First-principles data

formula  system  method  remark  smallest of the three pseudocubic lattice parameters [angstrom]  middle pseudocubic lattice parameter [angstrom]  maximum pseudocubic lattice parameter [angstrom]
P21/c HfO$_{2}$  coherent with the (011) plane of the polar phase at +3% biaxial strain, in its own most stable orientation  DFT-LDA  not checked against measurements  4.850  4.990  5.338
erbium-doped Hf$_{0.5}$Zr$_{0.5}$O$_{2}$, monoclinic P21/c polymorph, 12.5% cation-site substitution, 3.12% of O sites vacant as compensation  σ = 0, single SQS configuration, Hf$_{14}$Zr$_{14}$Er$_{4}$O$_{62}$  HSE06 hybrid DFT  not checked against measurements  5.180  5.209  5.333
tetragonal Hf$_{0.5}$Zr$_{0.5}$O$_{2}$ in P42/nmc with non-compensating O vacancies at 1.56% of the O sites  σ = 0, single SQS configuration, Hf$_{16}$Zr$_{16}$O$_{63}$  HSE06 hybrid DFT  not checked against measurements  5.064  5.064  5.189
antipolar Pbca Hf$_{0.5}$Zr$_{0.5}$O$_{2}$ co-doped with 12.5% La on the cation sublattice and 6.25% F on the anion sublattice  σ = 0, single SQS configuration, Hf$_{14}$Zr$_{14}$La$_{4}$O$_{60}$F$_{4}$  DFT-LDA  not checked against measurements  5.065  5.118  5.248
tetragonal (P42/nmc) ZrO$_{2}$:Ba with Ba at a cation-site fraction of 3.12% and compensating V_O at an O-site fraction of 1.56%  epitaxial constraint: polar phase (001), biaxial strain -3%, orientation of lowest energy for this phase, 1 SQS, Zr$_{31}$BaO$_{63}$  DFT (PBEsol)  not checked against measurements  4.901  5.118  5.252
monoclinic (P21/c) HfO2 with Zr on 50% of the cation sites, with the dopants filling adjacent cation planes in turn, normal to the polar phase's b axis  stress-free, Hf16Zr16O64 cell  r2SCAN meta-GGA  -  5.133  5.203  5.312
non-polar orthorhombic (Pbcn) Hf0.75Zr0.25O2 with uncompensated vacancies on 3.12% of the O sites  σ = 0, single SQS configuration, Hf$_{24}$Zr$_{8}$O$_{62}$  r2SCAN+rVV10  not checked against measurements  4.964  5.164  5.621
Ge-substituted Hf$_{0.5}$Zr$_{0.5}$O$_{2}$ (monoclinic, P21/c) with a Ge cation fraction of 6.25%  epitaxial constraint: polar phase (111), biaxial strain +3%, orientation of lowest energy for this phase, 1 SQS, Hf$_{15}$Zr$_{15}$Ge$_{2}$O$_{64}$  r2SCAN meta-GGA  not checked against measurements  4.989  5.201  5.308
polar orthorhombic (Pca21) HfO2 with Ca on 3.12% of the cation sites and compensating vacancies on 1.56% of the O sites  clamped to the polar phase's (001) plane at +3% biaxial strain, in its own lowest orientation, one quasi-random Hf31CaO63 cell  DFT (PBEsol)  not checked against measurements  4.935  5.172  5.389
tetragonal (P42/nmc) Hf0.5Zr0.5O2 with Y on 3.12% of the cation sites and H on 1.56% of the anion sites  stress-free, one quasi-random Zr16Hf15YO63H cell  HSE06 hybrid DFT  not checked against measurements  5.073  5.074  5.197
t-phase HfO$_{2}$ (space group P42/nmc) with 6.25 cation% Ce  epitaxial constraint: polar phase (111), biaxial strain +3%, orientation of lowest energy for this phase, 1 SQS, Hf$_{30}$Ce$_{2}$O$_{64}$  DFT-LDA  not checked against measurements; the tetragonal cell is distorted, and is tetragonal only on average  5.054  5.099  5.186
(Lu, Nb) co-doped monoclinic HfO$_{2}$ (P21/c) with 6.25% Lu and 6.25% Nb on the cation sites  σ = 0, single SQS configuration, Hf$_{28}$Lu$_{2}$Nb$_{2}$O$_{64}$  r2SCAN meta-GGA  not checked against measurements  5.116  5.186  5.298
Ge-substituted Pca2₁ ZrO$_{2}$, 6.25% of cation sites  epitaxial constraint: polar phase (001), biaxial strain +2%, orientation of lowest energy for this phase, 1 SQS, Zr$_{30}$Ge$_{2}$O$_{64}$  DFT (PBEsol)  not checked against measurements  4.975  5.133  5.385
o-Hf$_{0.5}$Zr$_{0.5}$O$_{2}$ (Pbcn)  epitaxial constraint: polar phase (001), biaxial strain -2%, orientation of lowest energy for this phase, 1 SQS, Hf$_{16}$Zr$_{16}$O$_{64}$  DFT (PBEsol)  not checked against measurements  4.934  5.137  5.727
antipolar orthorhombic (Pbca) ZrO2 with Gd on 6.25% of the cation sites, Ge on 3.12% of the cation sites and compensating vacancies on 1.56% of the O sites  stress-free, one quasi-random Zr29Gd2GeO63 cell  r2SCAN meta-GGA  not checked against measurements  5.073  5.101  5.278
monoclinic (P21/c) HfO$_{2}$ with Gd on 6.25% and Sc on 6.25% of cation sites and compensating vacancies on 3.12% of O sites  σ = 0, single SQS configuration, Hf$_{28}$Gd$_{2}$Sc$_{2}$O$_{62}$  DFT-LDA  not checked against measurements  5.093  5.135  5.239
monoclinic (P21/c) ZrO$_{2}$ with Ga on 3.12% and Sc on 3.12% of cation sites and compensating vacancies on 1.56% of O sites  σ = 0, single SQS configuration, Zr$_{30}$GaScO$_{63}$  r2SCAN+rVV10  not checked against measurements  5.134  5.213  5.282
monoclinic (P21/c) ZrO2 with Ce on 6.25% of the cation sites  stress-free, one quasi-random Zr30Ce2O64 cell  DFT-LDA  -  5.115  5.201  5.263
magnesium-doped Hf$_{0.5}$Zr$_{0.5}$O$_{2}$, antipolar orthorhombic phase (Pbca), 6.25% of cation sites doped, 3.12% of oxygen sites vacant as compensation  σ = 0, single SQS configuration, Hf$_{15}$Zr$_{15}$Mg$_{2}$O$_{62}$  DFT-LDA  not checked against measurements  4.973  5.042  5.151
Pbcn-phase HfO$_{2}$ with Pb substituting 3.12% of the cations, compensated by O vacancies at 1.56% of O sites  σ = 0, single SQS configuration, Hf$_{31}$PbO$_{63}$  DFT (PBEsol)  not checked against measurements  4.914  5.207  5.710
HfO$_{2}$ in the antipolar Pbca structure with a cation-site Ti doping level of 6.25%  epitaxial constraint: polar phase (111), biaxial strain +3%, orientation of lowest energy for this phase, 1 SQS, Hf$_{30}$Ti$_{2}$O$_{64}$  r2SCAN+rVV10  not checked against measurements  5.048  5.092  5.274
tetragonal (P42/nmc) HfO$_{2}$:Ba with Ba at a cation-site fraction of 3.12% and compensating V_O at an O-site fraction of 1.56%  epitaxial constraint: polar phase (111), biaxial strain -3%, orientation of lowest energy for this phase, 1 SQS, Hf$_{31}$BaO$_{63}$  r2SCAN meta-GGA  not checked against measurements; the tetragonal cell is distorted, and is tetragonal only on average  5.072  5.105  5.154
tetragonal (P42/nmc) Hf$_{0.5}$Zr$_{0.5}$O$_{2}$:Sc with Sc at a cation-site fraction of 6.25% and compensating V_O at an O-site fraction of 1.56%  epitaxial constraint: polar phase (111), biaxial strain +2%, orientation of lowest energy for this phase, 1 SQS, Hf$_{15}$Zr$_{15}$Sc$_{2}$O$_{63}$  r2SCAN meta-GGA  not checked against measurements; the tetragonal cell is distorted, and is tetragonal only on average  5.097  5.116  5.225
tetragonal (P42/nmc) HfO2 with Al on 6.25% of the cation sites and Nb on 6.25% of the cation sites  clamped to the polar phase's (001) plane at +2% biaxial strain, in its own lowest orientation, one quasi-random Hf28Al2Nb2O64 cell  DFT (PBEsol)  not checked against measurements; the tetragonal cell is distorted, and is tetragonal only on average  5.017  5.080  5.335